Simulation summary

CaPdN in P4/mmm was studied in r2SCAN+rVV10, where its cell volume per atom equals 17.2 Å3/atom.
Within DFT-r2SCAN, BaCu2Te2 in Pnma is found to have a cell volume per atom of 25.9 Å3/atom.
Within DFT-r2SCAN, CaCd2 in Imma is found to have a cell volume per atom of 26.0 Å3/atom.
Within DFT-r2SCAN, TlLuF6 in R-3 is found to have a cell volume per atom of 17.0 Å3/atom.